Al3Ir [#194] by WC → electronic DOS in a window of about ±0.4 eV centered on the Fermi energy 0.230 states/eV per atom
Co3NiPd2Pt2 [#115], aluminum on the cobalt site (Al_Co) (site 3 of 3), 1 in 12 by DFT (PBEsol) → electronic DOS in a window of about ±0.4 eV centered on the Fermi energy 1.216 states/eV per atom, spin polarisation in the vicinity of the Fermi level -56.71 %, net spin magnetic moment per cell 28.46 μB, maximum site-projected spin moment 1.941 μB
GaIr2Zn2 [#127], aluminum on the zinc site (Al_Zn), 1 in 12 by r2SCAN meta-GGA → electronic DOS in a window of about ±0.4 eV centered on the Fermi energy 0.289 states/eV per atom
Al7RhRu6 [#123], nickel on the ruthenium site (Ni_Ru) (site 3 of 3), 16.7% Ni by DFT-LDA → electronic DOS in a window of about ±0.4 eV centered on the Fermi energy 0.595 states/eV per atom
Au3CuLa2 [#25], cadmium on the gold site (Cd_Au) (next to 3 Au), 1 in 12 by HSE06 hybrid DFT → electronic DOS in a window of about ±0.4 eV centered on the Fermi energy 0.584 states/eV per atom
CaPt8Y3 [#156] by DFT (PBEsol) → electronic DOS in a window of about ±0.4 eV centered on the Fermi energy 0.621 states/eV per atom
BCeNi4 [#191] by MS0 (remark: doubtful: the result may have an error that comes from the set-up or the analysis) → electronic DOS in a window of about ±0.4 eV centered on the Fermi energy 0.992 states/eV per atom
Ca2Cu3Ga4Zn [#115], germanium on the gallium site (Ge_Ga) (site 3 of 3), 1 in 16 by HSE06 hybrid DFT (remark: doubtful: the cells may differ in a second way, such as a distortion that only some of them made, so their differences needn't come from the stated change) → electronic DOS in a window of about ±0.4 eV centered on the Fermi energy 0.324 states/eV per atom
Ba2PtSi [#38] by DFT-LDA → electronic DOS in a window of about ±0.4 eV centered on the Fermi energy 0.608 states/eV per atom
TiAg4 [C2/m] by r²SCAN+SOC → electronic DOS in a window of about ±0.4 eV centered on the Fermi energy 0.707 states/eV per atom
HfPt2S10Ta2 [#2], chlorine on the sulfur site (Cl_S) (next to 1 Hf and 2 Ta), 1 in 20 by r²SCAN+D3(BJ) → electronic DOS in a window of about ±0.4 eV centered on the Fermi energy 0.316 states/eV per atom
GaNi2Y [#194], neutral nickel-on-yttrium antisite defect (Ni_Y), 32-atom cell by HSE06 hybrid DFT → electronic DOS in a window of about ±0.4 eV centered on the Fermi energy 0.465 states/eV per atom
α-B3EuO6, neutral oxygen vacancy defect (Vac_O) (site 2 of 3), 40-atom cell by DFT (PBEsol) → electronic DOS in a window of about ±0.4 eV centered on the Fermi energy 0.879 states/eV per atom, spin polarisation in the vicinity of the Fermi level 100 %, net spin magnetic moment per cell 26 μB, maximum site-projected spin moment 6.419 μB
HfPtTe8Zr2 [#156], neutral zirconium vacancy defect (Vac_Zr) (site 1 of 2), 36-atom cell by r²SCAN+D3(BJ) → electronic DOS in a window of about ±0.4 eV centered on the Fermi energy 0.377 states/eV per atom
CHf5N4 [#139] by HISS (remark: doubtful) → electronic DOS in a window of about ±0.4 eV centered on the Fermi energy 0.207 states/eV per atom
GeSiTi4 [#124] by r²SCAN+SOC → electronic DOS in a window of about ±0.4 eV centered on the Fermi energy 0.556 states/eV per atom